{"formula": "Cd2BaCs2O4", "sg": "C2/m, no. 12", "xc": "DFT-HSE06", "shortest interatomic distance [Å]": 2.100}
{"formula": "SrSiAs2O8", "sg": "C2/m, no. 12", "xc": "DFT-r2SCAN", "shortest interatomic distance [Å]": 1.654}
{"formula": "AuKCl2", "sg": "C2/m, no. 12", "xc": "DFT-PBEsol", "shortest interatomic distance [Å]": 2.251}
{"formula": "Ca2CuF8", "sg": "C2/m", "xc": "DFT-r2SCAN", "shortest interatomic distance [Å]": 1.751}
{"formula": "TiGeO4", "sg": "C2/m, no. 12", "xc": "DFT-HSE06", "shortest interatomic distance [Å]": 1.876}
{"formula": "La3InSn3", "sg": "C2/m", "xc": "DFT-r2SCAN", "shortest interatomic distance [Å]": 2.969}
{"formula": "ZrTl2Cl4Br2", "sg": "C2/m, no. 12", "xc": "DFT-HSE06", "shortest interatomic distance [Å]": 2.463}
{"formula": "SrSbS2I", "sg": "P21/m", "xc": "DFT-HSE06", "shortest interatomic distance [Å]": 2.407}